We ran MACE-MPA-0 (machine-learned potential) on Hf2SnBi3 (space group P-4m2, No. 115) and found that its highest zone-centre vibration of the computed cell is 162.1 cm⁻¹. When Cr5FeIr2N2 (space group I4/mmm) is calculated with r2SCAN (remark: doubtful: the cells may be in different spin or electronic states, so their differences needn't come from the stated change), the highest zone-centre vibration of the computed cell is 626.0 cm⁻¹.